{"formula": "MgSb2Si", "sg": "No. 33", "xc": "PBEsol", "softest optical mode frequency at q = 0 (negative if unstable) [cm^-1]": 35.23}
{"formula": "N2SiZn", "sg": "No. 160", "case": "+1.6% biaxial strain parallel to (0001)", "xc": "PET-MAD-S 1.6+D3(BJ) (machine-learned potential)", "softest optical mode frequency at q = 0 (negative if unstable) [cm^-1]": 184.2}
{"formula": "AlB2N3", "sg": "Imm2", "case": "+0.75% shear strain between [010] and [001]", "xc": "PBE", "softest optical mode frequency at q = 0 (negative if unstable) [cm^-1]": 352.9, "one-third of the trace of the high-frequency dielectric tensor": 4.780, "directionally averaged long-wavelength refractive index": 2.186}
{"formula": "CuAu-ordered In0.5Ga0.5Sb", "case": "[100] axis strained by +2.4%, remaining dimensions unchanged", "xc": "PBEsol", "softest optical mode frequency at q = 0 (negative if unstable) [cm^-1]": 43.89}
{"formula": "PtSe2", "case": "freestanding sheet", "xc": "GFN1-xTB (tight binding)", "softest optical mode frequency at q = 0 (negative if unstable) [cm^-1]": 145.4}
{"formula": "ordered In0.5Ga0.5N", "sg": "No. 156", "case": "[0001] axis strained uniaxially by -1.2%", "xc": "GFN1-xTB (tight binding)", "softest optical mode frequency at q = 0 (negative if unstable) [cm^-1]": 77.70}
{"formula": "InLiTe2", "sg": "No. 166", "xc": "SevenNet-l3i5 (machine-learned potential)", "softest optical mode frequency at q = 0 (negative if unstable) [cm^-1]": 31.33}
{"formula": "CN4Nb5", "sg": "No. 166", "xc": "PET-MAD-S 1.6 (machine-learned potential)", "softest optical mode frequency at q = 0 (negative if unstable) [cm^-1]": 84.18}
{"formula": "Bi2GeTe4", "sg": "No. 166", "case": "P = 2 GPa", "xc": "rVV10", "softest optical mode frequency at q = 0 (negative if unstable) [cm^-1]": 33.50}
{"formula": "In4PAs3", "sg": "P-43m", "case": "-0.8% uniaxial strain along [111]", "xc": "PBEsol", "softest optical mode frequency at q = 0 (negative if unstable) [cm^-1]": 50.22}
{"formula": "ZrNbN2", "sg": "P4/mmm", "case": "-3.6% biaxial strain in the (110) plane", "xc": "SevenNet-l3i5 (machine-learned potential)", "softest optical mode frequency at q = 0 (negative if unstable) [cm^-1]": 92.26}
{"formula": "BaCd2P2", "sg": "No. 164", "xc": "PBE", "softest optical mode frequency at q = 0 (negative if unstable) [cm^-1]": 67.26}
{"formula": "ordered HgS0.6Te0.4", "sg": "No. 160", "xc": "Stillinger-Weber (force field)", "softest optical mode frequency at q = 0 (negative if unstable) [cm^-1]": 24.53}
{"formula": "CaCoCr4O8", "sg": "No. 216", "xc": "PET-OMat-S (machine-learned potential)", "remark": "not the ground state", "softest optical mode frequency at q = 0 (negative if unstable) [cm^-1]": 180.7}
{"formula": "HfZrO4", "sg": "P-4m2", "xc": "r2SCAN", "softest optical mode frequency at q = 0 (negative if unstable) [cm^-1]": 81.99}
{"formula": "Mo2W", "sg": "No. 69", "xc": "r2SCAN", "softest optical mode frequency at q = 0 (negative if unstable) [cm^-1]": 131.4}
{"formula": "GaN", "sg": "P-6m2", "xc": "LDA", "remark": "doubtful: it relaxed to a cell whose proportions differ from the given one's by over 8%", "softest optical mode frequency at q = 0 (negative if unstable) [cm^-1]": -224.8}
{"formula": "As2AuBaIn", "sg": "No. 156", "xc": "optB88-vdW", "softest optical mode frequency at q = 0 (negative if unstable) [cm^-1]": 38.17}
{"formula": "ordered Ga0.5Al0.5N", "sg": "No. 156", "case": "[1-100] axis strained by +1.5%, remaining dimensions unchanged", "xc": "PET-OMat-S+D3(BJ) (machine-learned potential)", "softest optical mode frequency at q = 0 (negative if unstable) [cm^-1]": 182.3}
{"formula": "ordered GaTe0.5Se0.5", "sg": "No. 160", "case": "-2% biaxial strain parallel to (0001)", "xc": "PBE+D3(BJ)", "softest optical mode frequency at q = 0 (negative if unstable) [cm^-1]": 50.61}
{"formula": "ordered InP0.6As0.4", "sg": "No. 160", "xc": "PBE", "softest optical mode frequency at q = 0 (negative if unstable) [cm^-1]": 34.02}
{"formula": "LuCu2Li", "sg": "Fm-3m", "case": "on the lattice of LuCu2In", "xc": "PBEsol", "softest optical mode frequency at q = 0 (negative if unstable) [cm^-1]": 84.08}
{"formula": "Al2NP", "sg": "No. 156", "case": "[1-100] axis strained by +2.4%, remaining dimensions unchanged", "xc": "PBE", "remark": "doubtful: the k-mesh, or the interpolation on it, may be too coarse", "softest optical mode frequency at q = 0 (negative if unstable) [cm^-1]": 147.6}
{"formula": "1T-HfSe2", "xc": "rev-vdW-DF2", "softest optical mode frequency at q = 0 (negative if unstable) [cm^-1]": 95.78}
{"formula": "LiRh", "sg": "No. 187", "case": "-3% biaxial strain parallel to (0001)", "xc": "LDA", "softest optical mode frequency at q = 0 (negative if unstable) [cm^-1]": 178.1}
{"formula": "Ti5Pt5Ge3Si2", "sg": "R3m", "xc": "SevenNet-0 (machine-learned potential)", "softest optical mode frequency at q = 0 (negative if unstable) [cm^-1]": 24.36}
{"formula": "ordered Sn0.5Ge0.25Si0.25", "sg": "No. 25", "case": "-2% biaxial strain parallel to (001)", "xc": "PBE", "softest optical mode frequency at q = 0 (negative if unstable) [cm^-1]": 55.14}
{"formula": "ordered PdSe0.5Te0.5", "sg": "No. 187", "xc": "PET-MAD-S 1.6 (machine-learned potential)", "softest optical mode frequency at q = 0 (negative if unstable) [cm^-1]": 73.28}
{"formula": "Ag9BiIn2", "sg": "No. 10", "xc": "MACE-MPA-0 (machine-learned potential)", "remark": "doubtful", "softest optical mode frequency at q = 0 (negative if unstable) [cm^-1]": 34.61}
{"formula": "Mg2CdZnS4", "sg": "Cm", "xc": "PET-MAD-S 1.6 (machine-learned potential)", "softest optical mode frequency at q = 0 (negative if unstable) [cm^-1]": 59.24}
{"formula": "MoPtTi2", "sg": "No. 225", "xc": "PBE", "softest optical mode frequency at q = 0 (negative if unstable) [cm^-1]": 176.0}
{"formula": "F10FeGa2Mn", "sg": "No. 12", "xc": "PBE", "softest optical mode frequency at q = 0 (negative if unstable) [cm^-1]": 37.06}